Simulation summary

Ca2Ni3Cu4 (space group Fmmm); r2SCAN meta-GGA; average QTAIM charge of Ca: 1.31 e; average QTAIM charge of Ni: -0.40 e; average QTAIM charge of Cu: -0.35 e
Ba4SrInGa5 (space group P-6m2); r2SCAN meta-GGA; small-sphere absorption in water over the 400–700 nm range: 16 μm²/μm³; small-sphere absorption in water over the 700–1350 nm range: 5.9 μm²/μm³
RbBiHgI6 (space group P312); r2SCAN+rVV10; Rb 4p orbital occupancy per atom: 6.0; normalized first moment of the occupied Rb 4p projected density of states about the VBM: -9.84 eV; Bi 6s orbital occupancy per atom: 2.0; normalized first moment of the occupied Bi 6s projected density of states about the VBM: -9.97 eV; Bi 6p orbital occupancy per atom: 2.3; Hg 5d orbital occupancy per atom: 10
Ti2Ni5Ir (space group Pbam); r2SCAN meta-GGA; electronic density of states at the Fermi level N(EF): 0.54 per eV per atom
Fe2MnAl (space group Immm); r2SCAN meta-GGA; reflectivity for light of wavelength 450 nm: 54 %; reflectivity for light of wavelength 550 nm: 57 %; reflectivity for light of wavelength 633 nm: 60 %; reflectivity for light of wavelength 650 nm: 60 %
LaRh2B2C (space group I4/mmm); r2SCAN meta-GGA; small-sphere absorption in water over the 400–700 nm range: 15 μm²/μm³; small-sphere absorption in water over the 700–1350 nm range: 7.1 μm²/μm³
Nb2MnPd (space group P4/mmm); r2SCAN meta-GGA; volume per atom: 16.1 Å3/atom
SrCoO3 (space group Pna21); r2SCAN+U shifted to the HSE06 gap; refractive index in the long-wavelength limit: 2.33; optical permittivity ε_opt: 5.42; real part of the complex refractive index at 589 nm: 2.50; double refraction at long wavelengths: 0.315; birefringence value (Δn) at λ = 589 nm: 0.394; reciprocal dispersive power: 9.0